Simulation summary

| Formula | Symmetry | Functional | Result |
|---|---|---|---|
| Na2AgYCl6 | R3, no. 146 | r²SCAN+rVV10 shifted to the HSE06 gap | static index of refraction (electronic only) 1.72; high-frequency dielectric constant 2.97; n(589 nm) 1.75; long-wavelength birefringence 0.004; birefringence at 589 nm 0.004; Abbe coefficient 39 |
| Sr(PF6)F | P-1, no. 2 | r²SCAN | elastic tensor component C24 1.3 GPa; elastic tensor component C25 0.3 GPa; elastic tensor component C26 5.6 GPa; elastic tensor component C34 -1.4 GPa; elastic tensor component C35 -8.6 GPa; elastic tensor component C36 0.0 GPa |
| Gd3CuGeS7 | P63, no. 173 | r²SCAN | ratio of bulk to shear moduli (K/G) 1.97; longitudinal sound velocity 4.56 km s⁻¹; vt 2.51 km s⁻¹; average sound velocity 2.80 km s⁻¹; Debye temperature TD 303 K; κph,min 0.70 W/mK |
| RbK2PtO4 | I-4m2, no. 119 | r²SCAN | net magnetic moment μ 0.0 Bohr magnetons per atom |